Simulation summary

When the Al adatom on CuAl(001) (C2/m, Al/Cu termination) (ideal truncation of the bulk, most favorable termination, lattice angle β = 125°) is calculated with DFT-PBEsol (remark: not checked against measurements), the effective formation energy (against the bulk, stoichiometric crystal at 300 °C) is 0.41 eV.

We ran DFT-PBEsol on a complex of a Pt-for-Ti substitution and a vacant Ti site in C54 titanium disilicide (in the lowest-energy configuration along its migration path) (remark: a rival form or path lies close; not checked against measurements) and found that its relaxation volume is -5.7 Å³.

We ran r2SCAN + transition-state theory with a kT/h prefactor on a Si dangling bond (backed by three Si) near the interface of SiO2 on Si0.75Ge0.25(001) strained to Si (0.8 Å into the Si0.75Ge0.25 from interface 2, total charge 0, reaction: Si-H → bare Si + H in a nearby bond) (remark: one path at one site in one model; the products have a lower arrangement; the same calculation in HSE06 missed its lab check) and found that its log10 of the zero-point-corrected reverse rate per second (at 125 °C) is 7.3 and its log10 of the zero-point-corrected reverse rate per second (at 400 °C) is 9.8.

We ran HSE06 (partly with r2SCAN force constants) + T-matrix and Boltzmann transport on a H-for-N substitution in w-aluminium nitride (defect charge -1, 1 unpaired spin, H shifted off its lattice site, akin to an interstitial-vacancy complex, no phonon scattering by electrons or holes, 1E20 defects/cc) (remark: the same calculation in r2SCAN missed its lab check on dopants that give free carriers; the defect's scattering is probably a little low; leaves out scattering by the defect's spin or reorientation; the change in the bonds probably reaches beyond the atoms calculated; from a small supercell, whose images affect the defect strongly; rough, as a distortion around the defect is nearly unstable) and found that its mean phonon-defect scattering rate (2 THz) is 13 ns⁻¹, its mean phonon-defect scattering rate (3 THz) is 290 ns⁻¹, its mean phonon-defect scattering rate (4 THz) is 120 ns⁻¹, its mean phonon-defect scattering rate (6 THz) is 160 ns⁻¹, its mean phonon-defect scattering rate (8 THz) is 120 ns⁻¹ and its mean phonon-defect scattering rate (12 THz) is 170 ns⁻¹.

We ran DFT-PBEsol on the band of the bend of OH bonded to Hf (2 modes per cell) at the reacting site before the step Hf-O-H* + SiH3(NiPr2) → Hf-O-SiH3* + HNiPr2 (earlier: HfCl4 binds at O-H and loses Cl as HCl, then H2O replaces the grafted group's Cl with OH, releasing HCl (three times)) on α-cristobalite SiO2(101) with 4.9 single silanols per nm² (1.6 nm² cell) (remark: not checked against measurements; less sure, as it couples to atoms that were held) and found that its infrared intensity (per cell, field normal to the surface) is 3.7 km/mol.

When the In2S3 analogue of monolayer α-In2Se3 (uniform polarization reversal at fixed lattice, starting with the fourfold metal below and sixfold above, s is the path length over all atoms) is calculated with r2SCAN+rVV10 (remark: not checked against measurements), the electrostatic potential step at s = 5.43 Å (vacuum above minus below) is 1.64 V.

We ran DFT (LDA) on polar orthorhombic (Pca21) Hf0.75Zr0.25O2 with uncompensated vacancies on 3.12% of the O sites (stress-free, one quasi-random Hf24Zr8O62 cell) (remark: not checked against measurements) and found that its lattice constant a is 5.190 Å, its lattice constant b is 4.987 Å and its lattice constant c is 4.985 Å.

We ran ωB97M-V/SMD//B3LYP-D4 on the aqueous cleavage of the Si-O bond of Si(OH)-O at a corner of the prism Si6O9, on the edge between its two triangles, whose other corners bear H (a cluster model of SiO2) by HF (3 further explicit waters, etchant at 1 mol/L, associative path) (remark: this method missed its lab check) and found that its Gibbs energy of the product complex relative to the separated reactants (25 °C) is 11.1 kJ/mol.

When the removal of one surface atom as Pd(g) on bare Pd(110) surface (0.86 nm^2 surface supercell) is calculated with RPBE//r2SCAN+rVV10 (remark: not checked against measurements; an upper bound; its electronic state is in doubt; r2SCAN+rVV10's magnetism here may be an artefact), the removal energy (at the easiest site found, with any ligands taken from the surface) is 3.22 eV.

When Zr–vacancy pair on the Al sublattice in orthorhombic ZrAl (No. 63) is calculated with r2SCAN + transition-state theory with r2SCAN vibrations (remark: this method missed its lab check on diffusion in compounds; a lower path may exist; uses lower magnetic states in which it wasn't relaxed), the log10 of the defect's own diffusion coefficient in cm²/s at 300 °C (along b) is -23.1.

When Sb6 cluster on Ta(110) (unreacted with the surface) is calculated with DFT-PBEsol (remark: the same calculation in r2SCAN+rVV10 missed its lab check), the energy of the heaped or upright form less the flat-lying form is 4.80 eV.

We ran DFT (r2SCAN) on Na-substituted wurtzite Zn0.67Mg0.33O, 4.17% on cation sites, with 2.08% of O sites vacant to compensate (cell and ions relaxed to zero stress, one Zn30Mg16Na2O47 SQS cell, single ferroelectric domain) (remark: not checked against measurements) and found that its elastic constant C11 is 188 GPa, its elastic constant C12 is 109 GPa, its elastic constant C13 is 96 GPa, its elastic constant C33 is 170 GPa and its elastic constant C44 is 41 GPa.

We ran DFT (r2SCAN) on a complex of a substitutional B dopant and a vacancy in elemental silicon-I (-1 charge state, C_3v configuration) (remark: the ground state's spin is unsure) and found that its mean distance from B to 3 Si neighbours (for the defect's B, 64-site cell) is 2.039 Å and its net spin moment is 2 μB.

When the etch step NF3(g) → F (on 1 Hf) + NF2 (on 1 Hf) (NF3 breaking its N-F bond) on HfO2(-111) (monoclinic phase, bare surface) (1.31 nm^2 surface supercell) is calculated with HSE06-D3(BJ)//r2SCAN+rVV10 (remark: not checked against measurements), the adsorption energy before reaction (negative if bound) is -0.38 eV and the reaction energy (from the separated reactants to the product) is -0.74 eV.

When the polar dissociation of an isolated CoHF2 molecule to CoHF⁺ and F⁻ by electron impact is calculated with CCSD(T)//ωB97X-D3(BJ) (remark: not checked against measurements; spin-contaminated), the thermochemical threshold energy at 0 K is 10.85 eV.

We ran LAK on r2SCAN geometries on a Zn atom (bonded to 4 O; 3.91 Å from the defect) at an O vacancy (charge +2; the missing O was bonded to 1 In and 3 Zn; nearest metals Zn at 2.0 Å, Zn at 2.3 Å, In at 2.4 Å, Zn at 2.6 Å and Zn at 3.3 Å) in a-InGaZnO (In:Ga:Zn = 1:1:4) (remark: such values missed their lab check; a learned potential made the glass; the sign means little, as η is near 1) and found that its quadrupole coupling C_Q of ⁶⁷Zn is 18.5 MHz.